DFT results

* hexagonal InN, Hf<sub>In</sub> defect, q = +1, defect density 1×10²⁰ cm⁻³, without phonon-carrier scattering, orientational average: PBEsol (partly with r2SCAN force constants) + T-matrix and Boltzmann transport (remark: the same calculation in r2SCAN missed its lab check on dopants that give free carriers; the defect's scattering is probably a little low; the host's gap nearly or wholly closes in this functional) reduction in lattice thermal conductivity at 300 K 21 %, increase in thermal resistivity at 300 K 2.4 m K/kW
* MgO (Fm-3m), Sb<sub>Mg</sub> defect, charge -1, defect conc. 1E20 cm-3, w/o free-carrier scattering: r2SCAN + T-matrix and Boltzmann transport (remark: this method missed its lab check on dopants that give free carriers; the defect's scattering is probably a little low; may not be converged in the phonon mesh) reduction in lattice thermal conductivity at 300 K 55 %, increase in thermal resistivity at 300 K 22 m K/kW